First-principles data

tetragonal BaP₄Pd₄ (I4/mmm) (no spin) was studied in r2SCAN+rVV10, where its heat of formation equals -0.52 eV per atom.